Calculated properties

Compound; Case; Theory; Remark; Result
amorphous multicomponent oxide with In, Ga and Zn cations in a mole ratio of 5:1:6; "Zn atom (neighbours O at 1.97, 1.98 and 1.98 Å; H at 1.59 Å; nearest metal Zn at 2.84 Å; 1.59 Å from the defect) at an O vacancy holding one H (charge -1; as H on metal; the missing O was bonded to 2 In and 2 Zn; nearest metals In at 1.6 Å, In at 1.9 Å, In at 2.5 Å, Zn at 2.5 Å and Zn at 2.8 Å)"; HSE06 on r2SCAN geometries; "such values missed their lab check; a learned potential made the glass; it may ionize in a larger cell; metals trap two of the electrons, and in HSE06 such forms are almost never as stable as charge +1; includes a lasting rearrangement of the glass"; "quadrupole coupling C_Q of ⁶⁷Zn 12.5 MHz; field-gradient asymmetry η 0.07"
gallium zinc oxide (amorphous, 1 Ga per 5 Zn); "Zn atom (bonded to 3 O and 1 H; to 3 O without the defect; 1.75 Å from the defect) at an O vacancy holding one H (charge -1; as H on metal; the missing O was bonded to 4 Zn; nearest metals Zn at 1.4 Å, Zn at 1.6 Å, Zn at 1.8 Å, Zn at 2.2 Å and Zn at 3.6 Å)"; r²SCAN; "such values missed their lab check; a learned potential made the glass; metals trap two of the electrons, and in HSE06 such forms are almost never as stable as charge +1"; "quadrupole coupling C_Q of ⁶⁷Zn 26.3 MHz; field-gradient asymmetry η 0.50"
a-InGaZnO4 (cooling rate 270 K/ps); "Zn atom (bonded to 4 O; 2.57 Å from the defect) at interstitial H (charge -1; as H on metal; nearest metals Zn at 1.7 Å, In at 1.9 Å, Zn at 2.6 Å, Ga at 2.8 Å and Ga at 3.0 Å)"; LAK on r2SCAN geometries; "such values missed their lab check; a learned potential made the glass; usually not the lowest form at this charge; the sign means little, as η is near 1"; quadrupole coupling C_Q of ⁶⁷Zn 16.6 MHz
amorphous multicomponent oxide with In, Ga and Zn cations in a mole ratio of 1:3:6; Zn atom (bonded to 4 O at 1.95 to 2.13 Å), undefected host, quenched structure no. 4; r²SCAN; "such values missed their lab check; a learned potential made the glass"; "quadrupole coupling C_Q of ⁶⁷Zn -22.3 MHz; field-gradient asymmetry η 0.49"
amorphous multicomponent oxide with In, Ga and Zn cations in a mole ratio of 2:1:2; "Zn atom (bonded to 4 O; 2.72 Å from the defect) at interstitial H (charge -1; as a hydroxyl; nearest metals In at 2.6 Å, In at 2.6 Å, Zn at 2.7 Å, Zn at 2.8 Å and Zn at 3.0 Å)"; HSE06 on r2SCAN geometries; "such values missed their lab check; a learned potential made the glass; it may ionize in a larger cell; metals trap two of the electrons, and in HSE06 such forms are almost never as stable as charge +1; includes a lasting rearrangement of the glass"; quadrupole coupling C_Q of ⁶⁷Zn -24.9 MHz
amorphous In-Ga-Zn oxide (In:Ga:Zn = 2:1:3); "Zn atom (bonded to 5 O; to 4 O without the defect; 3.57 Å from the defect) at an O vacancy (charge +2; the missing O was bonded to 2 In, 1 Ga and 1 Zn; nearest metals In at 2.2 Å, Ga at 2.3 Å, In at 2.3 Å, Zn at 2.9 Å and Zn at 3.4 Å)"; LAK on r2SCAN geometries; "such values missed their lab check; a learned potential made the glass; includes a lasting rearrangement of the glass"; quadrupole coupling C_Q of ⁶⁷Zn -32.9 MHz
amorphous multicomponent oxide with In, Ga and Zn cations in a mole ratio of 5:1:3; Zn atom (bonded to 4 O at 1.93 to 2.08 Å), undefected host, quenched structure no. 3; r²SCAN; "such values missed their lab check; a learned potential made the glass"; "quadrupole coupling C_Q of ⁶⁷Zn 23.2 MHz; field-gradient asymmetry η 0.76"
indium zinc oxide (amorphous, 1 In per 3 Zn); "Zn atom (bonded to 3 O; 3.93 Å from the defect) at interstitial H (charge +1; as a hydroxyl; nearest metals Zn at 2.5 Å, Zn at 2.5 Å, Zn at 2.6 Å, Zn at 2.6 Å and Zn at 2.6 Å)"; LAK on r2SCAN geometries; "such values missed their lab check; a learned potential made the glass; includes a lasting rearrangement of the glass"; quadrupole coupling C_Q of ⁶⁷Zn 48.4 MHz
amorphous multicomponent oxide with In, Ga and Zn cations in a mole ratio of 1:1:2; "Zn atom (bonded to 4 O and 1 H; to 4 O without the defect; 1.87 Å from the defect) at an O vacancy holding one H (charge -1; as H on metal; the missing O was bonded to 1 Ga and 2 Zn; nearest metals Zn at 1.6 Å, Zn at 1.9 Å, Ga at 2.0 Å, Zn at 2.9 Å and Ga at 3.3 Å)"; r²SCAN; "such values missed their lab check; a learned potential made the glass; it may ionize in a larger cell; metals trap two of the electrons, and in HSE06 such forms are almost never as stable as charge +1"; "quadrupole coupling C_Q of ⁶⁷Zn 28.0 MHz; field-gradient asymmetry η 0.41"
indium zinc oxide (amorphous, 1 In per 1 Zn); "Zn atom (bonded to 4 O; to 5 O without the defect; 3.51 Å from the defect) at interstitial H (charge +1; as a hydroxyl; nearest metals Zn at 2.2 Å, Zn at 2.3 Å, In at 2.4 Å, Zn at 2.8 Å and In at 2.9 Å)"; HSE06 on r2SCAN geometries; "such values missed their lab check; a learned potential made the glass"; quadrupole coupling C_Q of ⁶⁷Zn 24.6 MHz
indium zinc oxide (amorphous, 1 In per 5 Zn); "Zn atom (bonded to 4 O; 3.31 Å from the defect) at an O vacancy (charge 0; the missing O was bonded to 1 In and 4 Zn; nearest metals Zn at 1.7 Å, Zn at 1.7 Å, In at 2.3 Å, Zn at 2.3 Å and Zn at 2.4 Å)"; LAK on r2SCAN geometries; "such values missed their lab check; a learned potential made the glass; it may ionize in a larger cell"; quadrupole coupling C_Q of ⁶⁷Zn 9.8 MHz
amorphous multicomponent oxide with In, Ga and Zn cations in a mole ratio of 1:3:2; Zn atom (bonded to 4 O at 1.94 to 2.04 Å), undefected host, quenched structure no. 2; r²SCAN; "such values missed their lab check; a learned potential made the glass"; "quadrupole coupling C_Q of ⁶⁷Zn 15.7 MHz; field-gradient asymmetry η 0.33"
amorphous In-Zn oxide (In:Zn = 2:1); Zn atom (bonded to 4 O at 1.87 to 2.33 Å), defect-free, quenched sample 1; HSE06 on r2SCAN geometries; "such values missed their lab check; a learned potential made the glass"; quadrupole coupling C_Q of ⁶⁷Zn 36.6 MHz
gallium zinc oxide (amorphous, 1 Ga per 1 Zn); "Zn atom (bonded to 4 O; 2.12 Å from the defect) at an O vacancy (charge +2; the missing O was bonded to 1 Ga and 2 Zn; nearest metals Ga at 1.8 Å, Zn at 2.1 Å, Zn at 2.2 Å, Ga at 3.2 Å and Zn at 3.5 Å)"; HSE06 on r2SCAN geometries; "such values missed their lab check; a learned potential made the glass; the sign means little, as η is near 1"; quadrupole coupling C_Q of ⁶⁷Zn -20.1 MHz
amorphous multicomponent oxide with In, Ga and Zn cations in a mole ratio of 4:2:3; "Zn atom (with a share of the trapped electrons; neighbours O at 1.93, 2.00 and 2.08 Å; nearest metal In at 2.52 Å; 1.8 Å from the defect) at an O vacancy holding one H (charge -1; as H on metal; the missing O was bonded to 1 In, 1 Ga and 1 Zn; nearest metals Zn at 1.8 Å, In at 1.8 Å, In at 2.8 Å, In at 2.9 Å and Ga at 3.1 Å)"; LAK on r2SCAN geometries; "such values missed their lab check; a learned potential made the glass; metals trap two of the electrons, and in HSE06 such forms are almost never as stable as charge +1"; "quadrupole coupling C_Q of ⁶⁷Zn 16.5 MHz; field-gradient asymmetry η 0.51"
amorphous multicomponent oxide with In, Ga and Zn cations in a mole ratio of 1:1:4; "Zn atom (bonded to 5 O; 3.93 Å from the defect) at interstitial H (charge +1; as a hydroxyl; nearest metals Zn at 2.3 Å, Zn at 2.4 Å, Zn at 2.4 Å, In at 2.5 Å and Zn at 2.6 Å)"; r²SCAN; "such values missed their lab check; a learned potential made the glass; includes a lasting rearrangement of the glass"; "quadrupole coupling C_Q of ⁶⁷Zn 19.0 MHz; field-gradient asymmetry η 0.44"
gallium zinc oxide (amorphous, 1 Ga per 2 Zn); "Zn atom (neighbours O at 1.82, 1.84 and 2.23 Å; nearest metal Zn at 3.05 Å; 2.23 Å from the defect) at an O vacancy (charge +2; the missing O was bonded to 1 Ga and 3 Zn; nearest metals Ga at 2.1 Å, Zn at 2.2 Å, Zn at 2.4 Å, Zn at 3.1 Å and Zn at 3.1 Å)"; HSE06 on r2SCAN geometries; "such values missed their lab check; a learned potential made the glass"; "quadrupole coupling C_Q of ⁶⁷Zn -54.5 MHz; field-gradient asymmetry η 0.59"
amorphous In-Ga-Zn oxide (In:Ga:Zn = 2:1:1); Zn atom (bonded to 5 O at 1.96 to 2.42 Å), defect-free, quenched sample 4; r²SCAN; "such values missed their lab check; a learned potential made the glass"; "quadrupole coupling C_Q of ⁶⁷Zn 34.0 MHz; field-gradient asymmetry η 0.17"
amorphous multicomponent oxide with In, Ga and Zn cations in a mole ratio of 3:1:2; "Zn atom (bonded to 4 O; 2.88 Å from the defect) at an O vacancy holding two H (charge +2; as one H on metal and a hydroxyl; the missing O was bonded to 4 In; nearest metals In at 2.0 Å, In at 2.2 Å, In at 2.3 Å, In at 2.5 Å and Ga at 3.5 Å)"; HSE06 on r2SCAN geometries; "such values missed their lab check; a learned potential made the glass; includes a lasting rearrangement of the glass"; quadrupole coupling C_Q of ⁶⁷Zn 36.2 MHz